Relaxed structures from a DFT study of CF2 adsorbed on fluorinated wurtzite ZnO(0001), with 5.6 bridging F per nm²

They can include metastable forms and reference structures, such as a clean host or a free molecule. Learned potentials proposed many of the starting structures, and made any amorphous part.

A slab (F6H6O48Zn48), relaxed in r2SCAN+rVV10 with the first 54 atoms held:
108
Lattice="11.174 0 0 -5.587 9.677 0 0 0 28" pbc="T T F"
H 0.863 1.576 5
H 6.45 1.576 5
H 0.863 4.802 5
H 6.45 4.801 5
H 0.863 8.027 5
H 6.45 8.027 5
O 0.86 1.577 5.964
O 6.447 1.577 5.964
O 3.672 3.197 5.997
O 9.259 3.197 5.997
O 0.86 4.803 5.964
O 6.447 4.803 5.964
O -1.915 6.423 5.997
O 3.672 6.423 5.997
O 0.86 8.028 5.964
O 6.447 8.029 5.964
O -1.915 9.648 5.997
O 3.672 9.649 5.997
Zn 4.475 1.585 6.592
Zn 10.062 1.585 6.592
Zn 1.898 3.19 6.626
Zn 7.486 3.19 6.626
Zn -1.112 4.81 6.592
Zn 4.475 4.81 6.592
Zn -3.688 6.416 6.626
Zn 1.899 6.416 6.626
Zn -1.112 8.036 6.592
Zn 4.475 8.036 6.592
Zn -3.688 9.642 6.626
Zn 1.898 9.642 6.626
O 4.606 1.587 8.586
O 10.193 1.587 8.586
O 1.752 3.179 8.559
O 7.339 3.179 8.559
O -0.981 4.812 8.586
O 4.606 4.812 8.586
O 1.752 6.405 8.559
O 7.339 6.405 8.559
O -0.981 8.038 8.586
O 4.606 8.038 8.586
O -3.836 9.63 8.559
O 1.752 9.63 8.559
Zn 3.638 3.2 9.166
Zn 9.225 3.2 9.166
Zn -1.949 6.425 9.166
Zn 3.638 6.425 9.166
Zn -1.949 9.651 9.166
Zn 3.638 9.651 9.166
Zn 0.864 1.565 9.272
Zn 6.451 1.565 9.272
Zn 0.864 4.791 9.272
Zn 6.451 4.79 9.272
Zn 0.864 8.016 9.272
Zn 6.451 8.016 9.272
O 3.636 3.201 11.128
O 9.19 3.172 11.118
O -1.977 6.38 11.132
O 3.599 6.463 11.15
O -2.002 9.651 11.149
O 3.585 9.653 11.127
O 0.91 1.579 11.238
O 6.455 1.585 11.201
O 0.874 4.813 11.231
O 6.468 4.797 11.209
O 0.851 7.983 11.207
O 6.455 8.033 11.266
Zn 4.574 1.579 11.748
Zn 10.156 1.579 11.703
Zn 4.565 4.837 11.691
Zn -1.047 8.018 11.697
Zn -1.032 4.76 11.756
Zn 4.538 8.074 11.771
Zn 1.824 3.221 11.885
Zn 7.382 3.18 11.927
Zn 7.387 6.387 11.896
Zn 1.735 9.623 11.854
Zn 1.786 6.415 11.967
Zn -3.797 9.642 11.968
O 10.232 1.512 13.631
O 4.553 4.903 13.623
O -1.144 7.985 13.625
O 4.58 1.576 13.683
O -1.074 4.656 13.693
O 4.51 8.2 13.749
O 1.644 9.546 13.787
O 7.383 3.21 13.868
O 1.919 3.273 13.871
O 7.414 6.362 13.896
O 1.815 6.412 13.967
O -3.82 9.642 14.058
Zn 9.075 0.099 14.28
Zn 3.82 3.236 14.292
Zn -1.853 6.317 14.288
Zn 3.728 6.499 14.336
Zn -1.84 9.644 14.343
Zn 0.833 1.721 14.357
Zn 6.346 7.931 14.384
Zn 9.267 3.023 14.488
Zn 0.712 4.787 14.541
Zn 6.32 4.769 14.487
Zn 0.635 7.995 14.519
Zn 6.409 1.56 14.639
F 8.384 1.459 15.643
F -0.057 3.099 15.642
F 5.351 3.285 15.646
F -0.282 6.372 15.625
F 5.362 6.557 15.626
F -0.282 9.567 15.664
